4H-SiC(0001):OH (all top Si atoms singly terminated), Hf atom (bonded to 4 I, and to 3 O of the surface) of intact adsorbed HfI4, 1.02 nm⁻² coverage; r2SCAN ΔSCF on r2SCAN+rVV10 geometries (remark: not checked against measurements; an idealized termination; less sure for a transition metal in a compound); ΔBE(Hf 4f7/2) vs. gas-phase HfI4 (reference Hf bonded to 4 I) -1.61 eV; initial-state contribution to the Hf 4f7/2 core-level shift relative to Hf bonded to 4 I in gas-phase HfI4 -0.63 eV; final-state relaxation contribution to the Hf 4f7/2 chemical shift from hafnium bonded to 4 iodine atoms in the free HfI4 molecule -0.98 eV
Cu in No. 225, foreign Ru atom on the (100) crystal face, unreconstructed vicinal (9 -1 1) surface, steps along [011], terrace width 11.4 Å, one Ru per 7.6 Å of step length, Ru substituting for a step-edge Cu atom; DFT-PBEsol (remark: converged only to about 0.04 eV); work function minus that of the bare surface 0.11 eV
V_O+H complex in a-InGaO with In:Ga = 1:5, Ga–H–Ga bridge in charge state +1, bonds of 1.63 and 1.75 Å, min. H···O separation 2.43 Å; DFT-r2SCAN (remark: a learned potential made the glass; this method's wavenumbers just missed their lab check); highest-frequency H vibrational mode (harmonic) 1750 1/cm; H Bader charge -0.47 e
Os in P63/mmc, free-standing 0.63 nm diameter [2-1-10] nanowire, 6 atoms per repeat; DFT-r2SCAN (remark: not checked against measurements); formation energy per atom relative to the parent bulk crystal at 0 K 2.133 eV per atom; excess energy per unit nominal surface area at 0 K 3.81 J m-2
H2O + SiH3(GeH3) reaction yielding SiH2(OH)(GeH3) + H2 in water, un-ionized molecules at 1 M in pure water, without explicit solvation; r2SCAN-D4/SMD//B3LYP-D4 (remark: checked against only a few measurements); change in Gibbs energy on reaction at 25 °C -54.0 kJ mol⁻¹
borophosphosilicate glass with three B and two P to 14 Si (modelled as Si28B6P4O75), reaction B-O + NH3 → B-NH2 + H-O of one molecule with one B-O bond, at one 1.35 Å bond picked as typical, with the attacked B bonded to 3 O, and the leaving O to 1 B and 1 Si at an angle of 149° to the bond; r2SCAN+rVV10 (remark: not checked against measurements; the glass is a bond-switching model; other bonds change too); reactant complex energy with respect to the isolated molecule and the empty glass -0.80 eV
vacuum-separated ZrO2 (111) slab containing 5 cation planes and constructed from the non-centrosymmetric orthorhombic structure (space group Pca2_1), polar axis ∥ c, 1×2 cell (92 Å²), F⁻ added on the (+) face and O→F substitution on the (−) face, 1 each per cell; LDA on r2SCAN+rVV10 geometries (remark: not checked against measurements); parent bulk phase energy with the monoclinic (P21/c) bulk set to zero 40.1 meV per cation; electron potential energy in vacuum outside the positive polar surface minus that outside the negative one -0.49 eV
SiF3_ads → SiF2_ads + F_ads on silicon-terminated TaSi2(10-12); optB88-vdW//rev-vdW-DF2 (remark: the same calculation in rev-vdW-DF2 missed its lab check; the top lies below the separated reactants or products); activation energy from the adsorbed reactant 0.26 eV
O-site vacancy in a low-density amorphous InGaZnO4 model (4.75 g/cm³), 168-atom supercell, sample 7; DFT-r2SCAN (remark: a learned potential made the glass; not checked against measurements); arithmetic mean of the locally relaxed energies at all O sites, relative to the lowest-energy form found, at charge +2 1.71 eV; energy standard deviation over every O site, q = +2, local relaxation only 0.66 eV
YCo2B2 in No. 139; DFT-PBEsol (remark: not checked against measurements); electron-phonon mass enhancement parameter λ 0.216; transport electron-phonon coupling constant λtr along a 0.217; transport EPC constant λtr (c axis) 0.242; logarithmic mean phonon energy, ω_log 31.2 meV
H adsorbed on clean Ru(0001), coverage 23.8 nm⁻², reaction H(g) → H(surface), 0.76 nm² surface cell; RPBE//r2SCAN+rVV10 (remark: r2SCAN+rVV10 missed its lab check); mean energy change of the reaction on going from zero to this coverage -2.40 eV
rutile TiO2 with 2 Ti replaced by Al and 1 oxygen vacancy in a supercell of 8 formula units, lowest arrangement found, (101) film strained 50% of the way to the lattice of SnO2, space group P1; r2SCAN+rVV10 (remark: not checked against measurements); calculated energy band gap 2.5 eV
neutral Kr atom interacting with a neutral Bi atom in vacuum, pair energy minus the sum of the isolated-atom energies, lowest state found; scalar-relativistic MP2 (remark: not checked against measurements; lacks spin-orbit coupling, which matters here); E_int at R = 1.1 Å 186.1 eV; E_int at R = 1.2 Å 126.2 eV; E_int at R = 1.3 Å 87.12 eV; E_int at R = 1.4 Å 60.83 eV; E_int at R = 1.5 Å 42.75 eV; E_int at R = 1.6 Å 30.19 eV
subsurface O_i beneath Al/Sc-terminated Al3Sc(111), 1.1 O nm⁻², minimum-energy subsurface site no deeper than 2.15 Å; rev-vdW-DF2 (remark: this method missed its lab check on pure metals); oxygen absorption energy from H2O gas with release of H2 gas (positive = endothermic) -1.17 eV; relative energy (on-surface oxygen taken as zero) 1.10 eV
wurtzite Al0.67Sc0.33N with B on 16.7% of the cation sites, (0001) film at +1% biaxial strain, one quasi-random Al24Sc16B8N48 cell; r2SCAN+rVV10; mean basal-plane Born effective charge of Al (⊥ c) 2.65 e; mean c-axis Born effective charge of Al 2.79 e; mean basal-plane Born effective charge of Sc (⊥ c) 3.18 e; mean c-axis Born effective charge of Sc 3.44 e; mean basal-plane Born effective charge of B (⊥ c) 2.46 e; mean c-axis Born effective charge of B 2.30 e
MoSi2 (C11b) (211) twin boundary with Cu on Mo sites, 1 solute atom per 0.85 nm²; RPBE (remark: not checked against measurements); Rice-Wang change in work of separation per solute atom, solute at its most stable site on either fracture surface (negative if embrittling) -1.56 eV
reaction 20 CoSi2(s) + Co(iPr-dad)2(g) → Si3N4(s) + 21 CoSi(s) + 16 SiC(s) + 16 H2(g), iPr-dad: 1,4-diisopropyl-1,4-diazabutadiene; r2SCAN+rVV10//rev-vdW-DF2 (remark: this method missed its lab check, putting depositions too far uphill); electronic energy change of the reaction, ΔE -10.96 eV; reaction free energy at 200 °C with each gas at 1 bar -21.47 eV; reaction free energy at 300 °C with each gas at 1 bar -22.94 eV; reaction free energy at 400 °C with each gas at 1 bar -24.41 eV
free-standing HfO2 slab (parent phase: monoclinic P21/c, orientation: (-101), cation layers: 8), both in-plane lattice parameters strained by +1.5%, bare faces; r2SCAN+rVV10 (remark: not checked against measurements); mean cation–O bond length for 2-coordinate O at the surface 2.00 Å; mean net Bader charge of surface O coordinated to 2 metal atoms -1.29 e; mean cation–O bond length for 3-coordinate O at the surface 2.10 Å; mean net Bader charge of surface O coordinated to 3 metal atoms -1.30 e
a-SiCN:H with 39 at.% H (modeled as Si36N22C28H54), reaction Si-H + HCl → Si-Cl + H2 of one molecule with one Si-H bond, at one 1.5 Å bond picked for a low product, with the attacked Si bonded to 1 H, 1 N and 2 C, and the leaving H to 1 Si; r2SCAN on r2SCAN+rVV10 geometries (remark: the same calculation in r2SCAN+rVV10 missed its lab check on reaction energies; the glass is a bond-switching model); reaction energy E_rxn (w.r.t. the isolated molecule and bare glass, by-product outgassed, negative if downhill) -1.05 eV
diamond cubic Si in No. 227, interstitial Fe atom next to In on a lattice site (Fe_i–In_Si), charge 0, spin 3/2, about C2v symmetry, nucleus: Si with 4 Si at 2.35 to 2.36 Å, 4.57 Å from the atom with the most spin, mean of 2 alike; PBEsol on HSE06 geometries; Voronoi atomic spin population ρ 0.005 electrons
gas-phase reaction Se(NEt2)2 → Se(NHEt)(NEt2) + C2H4; ωB97M(2)//PBE0-D3(BJ) (remark: not checked against measurements); ΔH‡ (298 K), one step 269.3 kJ mol⁻¹
reaction MeCpH* → (MeCp)* + H* on Sc/Si-terminated ScSi(010) (axes c < a < b), MeCpH: 1-methylcyclopentadiene; harmonic transition-state theory on rev-vdW-DF2 (remark: this method missed its lab check on barriers); log10 k_fwd (s⁻¹) at 200 °C 11.6; log10 k_fwd (s⁻¹) at 300 °C 11.9; log10 k_fwd (s⁻¹) at 400 °C 12.0; common logarithm of the rate constant of the back reaction in s⁻¹ per site, at 300 °C and unit coverages 1.7; log10 of the reactive sticking probability at 300 °C 0.0
the gas-phase reaction SnF3Cl → SnF2Cl + F; CCSD(T)//PBE0-D3(BJ); bond dissociation enthalpy, ΔH_298 452.6 kJ mol⁻¹
α-cristobalite SiO2(101) with 4.9 single silanols per nm², Hf atom (in C6H19GaHfN3O2; bonded to O and 3 N) of the adsorbed product of the step Ga-O-H* + Hf(NMe2)4 → Ga-O-Hf(NMe2)3* + HNMe2 (earlier: GaMe3 binds at O-H and loses Me as CH4, then H2O replaces the grafted group's Me with OH, releasing CH4 (twice)), coverage 0.61 per nm²; r2SCAN on r2SCAN+rVV10 geometries (remark: the product may have lower forms); ground-state partial charge on Hf from Bader analysis 2.37 e; QTAIM charge of Hf in the presence of the core hole, including the hole's charge 2.40 e; Bader electron gain ΔN of the adsorbate in response to core ionization (overestimates the transferred charge) 0.10
antipolar orthorhombic (Pbca) ZrO2 with Ge on 6.25% of the cation sites, clamped to the polar phase's (111) plane at -3% biaxial strain, in its own lowest orientation, one quasi-random Zr30Ge2O64 cell; r2SCAN+rVV10; average Bader charge of Ge 2.52 e; average Bader charge of Zr 2.68 e; average Bader charge of O -1.34 e
gas-phase ion-pair formation e⁻ + IrMeF2 → IrMeF⁺ (rearranged) + F⁻ + e⁻; CCSD(T)//ωB97X-D3(BJ) (remark: not checked against measurements); 0 K thermochemical limit for the reaction 9.58 eV
aqueous conversion of [BiCl(H2O)7]²⁺ (dodecahedral, singlet) to [BiCl(H2O)5]²⁺ (pentagonal pyramidal, singlet), liquid water as the balancing species; PBE0-D3(BJ)/SMD//B3LYP-D4 with no outer waters (remark: not checked against measurements); ΔG°(25 °C) 8.9 kJ mol⁻¹
gas-phase dissociative electron attachment e⁻ + SiH(NsBu2) → Si(NsBu2)⁻ + H; r2SCAN-D4//ωB97X-D3(BJ) (remark: not checked against measurements; a ground state's spin is unsure); 0 K thermochemical limit for the reaction 2.72 eV
CsCl-type RhAl(110)–F–CsCl-type RhAl(110) junction with 8 F atoms per nm², listed in order from bottom to top, close-packed rows aligned in plane; DFT-PBEsol (remark: the same calculation in r2SCAN missed its lab check; an idealized interface; the parted faces rebuild; a lower structure may exist); W_sep,min 1.74 J m-2
H2S adsorbed at the bare (110) facet of NiAl, molecularly adsorbed at 1.08 per nm²; r2SCAN+rVV10 (remark: this method missed its lab check); adsorption energy, defined as E(adsorbate/surface) − E(surface) − E(free adsorbate) -0.46 eV
interstitial O in amorphous In-Ga-Zn oxide (In:Ga:Zn = 2:1:2), at a site where it rests at charge 0 as a peroxide ion, with O bonded to Zn at 1.99 Å, Zn at 2.05 Å, and O bonded to Ga at 2.10 Å, In at 2.24 Å, Zn at 2.25 Å; DFT-r2SCAN (remark: a learned potential made the glass; not checked against measurements, and a related check on crystals missed; a single hole may be bound too weakly; one site in one model); (−1/0) CTL below the CBM 0.50 eV; (−2/−1) CTL below the CBM 0.63 eV; (−1/0) CTL above the VBM 0.61 eV; (−2/−1) CTL above the VBM 0.48 eV
gaseous Ni(CO)3(NCMe), name: (acetonitrile)tricarbonylnickel; ωB97M-V without VV10//ωB97X-D3(BJ); molecular dipole moment 6.92 D